Within r2SCAN meta-GGA, MgAl2O4 spinel (Fd-3m) is found to have a highest zone-center phonon frequency with LO-TO splitting of 855 1/cm. Measurements on AlP (F-43m) find a zone-centre LO phonon of 61.9 meV. Within r2SCAN+D3, cubic aluminum phosphide is found to have a highest zone-center phonon frequency with LO-TO splitting of 507 1/cm and a longitudinal optical phonon frequency at the Γ point of 507 1/cm. Within PBE+U, WTe2 (Pmn21) is found to have a highest zone-center phonon frequency with LO-TO splitting of 165 1/cm. Within MS2, LiTi2O4 spinel (remark: the same as without the splitting, since it is a metal in MS2) is found to have a highest zone-center phonon frequency with LO-TO splitting of 638 1/cm. Within r2SCAN+D3, zircon-type LuVO4 (I41/amd) is found to have a highest zone-center phonon frequency with LO-TO splitting of 978 1/cm. Within r2SCAN-L, hcp magnesium (remark: the same as without the splitting, since it has no polar mode) is found to have a highest zone-center phonon frequency with LO-TO splitting of 263 1/cm. Within DFT (PBE), Nd2Zr2O7 (Fd-3m) is found to have a highest zone-center phonon frequency with LO-TO splitting of 725 1/cm. ilmenite-type nickel titanate was studied in HSE06 hybrid DFT, where its highest zone-center phonon frequency with LO-TO splitting equals 794 1/cm. Within PBE0, tetragonal Na3SbS4 (P-421c) is found to have a highest zone-center phonon frequency with LO-TO splitting of 414 1/cm. Within PBE+D3, perovskite potassium magnesium fluoride (Pm-3m, no. 221) is found to have a highest zone-center phonon frequency with LO-TO splitting of 543 1/cm. Measurements on PbS (Fm-3m) find a zone-centre LO phonon of 212 cm⁻¹ (single crystal, 298 K, infrared reflectivity oscillator fit). galena (PbS) (Fm-3m) was studied in HSEsol, where its highest zone-center phonon frequency with LO-TO splitting equals 227 1/cm and its longitudinal optical phonon frequency at the Γ point equals 227 1/cm. Cu2CoSnS4 (I-42m) was studied in r2SCAN, harmonic (remark: with Born charges and ε∞ in PBEsol+U), where its highest zone-center phonon frequency with LO-TO splitting equals 345 1/cm. cubic silicon pyrophosphate (Pa-3, no. 205) was studied in r2SCAN+D3, where its highest zone-center phonon frequency with LO-TO splitting equals 1368 1/cm. pyrophanite (MnTiO3) (R-3) was studied in r2SCAN+U, with HSE06's ε∞, where its highest zone-center phonon frequency with LO-TO splitting equals 764 1/cm. tetragonal spinel zinc manganite was studied in PBE+D3, where its highest zone-center phonon frequency with LO-TO splitting equals 669 1/cm. Within PBEsol, harmonic, on the crystal relaxed again in that, wolframite-type MgWO4 (P2/c) is found to have a highest zone-center phonon frequency with LO-TO splitting of 904 1/cm. Within r2SCAN+D3, KPb2Cl5 (P21/c) (remark: it relaxed far from the starting structure) is found to have a highest zone-center phonon frequency with LO-TO splitting of 231 1/cm. Within vdW-DF-cx, mercury chromium sulfide (Fd-3m, no. 227) (remark: the same as without the splitting, since it is a metal in vdW-DF-cx) is found to have a highest zone-center phonon frequency with LO-TO splitting of 376 1/cm. Within RPBE, beta-manganese sulfide (F-43m, no. 216) is found to have a highest zone-center phonon frequency with LO-TO splitting of 311 1/cm and a longitudinal optical phonon frequency at the Γ point of 311 1/cm. Experiment gives AgBr (Fm-3m) a zone-centre LO phonon of 138 cm⁻¹ (NaCl type). Within BLYP, bromargyrite (silver bromide) is found to have a highest zone-center phonon frequency with LO-TO splitting of 107 1/cm and a longitudinal optical phonon frequency at the Γ point of 107 1/cm. orthorhombic cesium sulfate was studied in r2SCAN+D4, where its highest zone-center phonon frequency with LO-TO splitting equals 1154 1/cm. α-titanium aluminum carbide 312 was studied in r2SCANh (remark: the same as without the splitting, since it is a metal in r²SCANh), where its highest zone-center phonon frequency with LO-TO splitting equals 684 1/cm. Within r2SCAN meta-GGA, tetragonal BiOI (P4/nmm) is found to have a highest zone-center phonon frequency with LO-TO splitting of 492 1/cm. As measured, CdTe (F-43m) has a zone-centre LO phonon of 166 cm⁻¹ (single crystal, 293 K, polished on cloth, infrared reflectivity). Within r2SCAN+rVV10, zinc-blende CdTe (F-43m) is found to have a highest zone-center phonon frequency with LO-TO splitting of 166 1/cm and a longitudinal optical phonon frequency at the Γ point of 166 1/cm. TmPO4 (I41/amd) was studied in HSEsol, where its highest zone-center phonon frequency with LO-TO splitting equals 1228 1/cm. Within PBEsol, harmonic, on the crystal relaxed again in that, ferroelectric strontium bismuth niobate is found to have a highest zone-center phonon frequency with LO-TO splitting of 870 1/cm. As measured, YbS (Fm-3m) has a zone-centre LO phonon of 272 cm⁻¹ (IR). Within vdW-DF3-opt2, NaCl-type ytterbium monosulfide (remark: the same as without the splitting, since it is a metal in vdW-DF3-opt2) is found to have a highest zone-center phonon frequency with LO-TO splitting of 233 1/cm. chalcopyrite zinc tin phosphide (I-42d, no. 122) was studied in DFT (PBE), where its highest zone-center phonon frequency with LO-TO splitting equals 340 1/cm. In experiments on Sn (Fd-3m), the zone-centre LO phonon is 197 cm⁻¹ (α-Sn, diamond structure, degenerate with TO). Within HSEsol, gray tin (tin) (remark: the same as without the splitting, since it has no polar mode) is found to have a highest zone-center phonon frequency with LO-TO splitting of 199 1/cm. As measured, GaP (F-43m) has a zone-centre LO phonon of 403 cm⁻¹ (300 K, Raman). zinc-blende gallium phosphide was studied in r2SCAN meta-GGA, where its highest zone-center phonon frequency with LO-TO splitting equals 397 1/cm and its longitudinal optical phonon frequency at the Γ point equals 397 1/cm. Within r2SCAN+rVV10, harmonic, chalcostibite copper antimony disulfide is found to have a highest zone-center phonon frequency with LO-TO splitting of 348 1/cm.